Simulation summary

Σ3 (11-1)/(-1-15)[1-10] asymmetric tilt grain boundary in rock-salt TiC by LAK + Landauer transport (remark: the same calculation in r2SCAN missed its lab check on pure metals' clean boundaries) → AR 33.2 fΩ m², mean electron reflection probability for incidence from the (11-1) grain 91.8 %, mean electron reflection probability for incidence from the (-1-15) grain 91.3 %, area-normalised Landauer conductance, G/A 0.02757 ×10¹⁵ S/m²
Σ27 (552)[1-10] symmetric tilt grain boundary in bcc W by PBEsol + spin-orbit coupling + Landauer transport (remark: the same calculation in r2SCAN missed its lab check) → AR 1.79 fΩ m², average electron reflection coefficient 58.1 %, area-normalised Landauer conductance, G/A 0.3242 ×10¹⁵ S/m²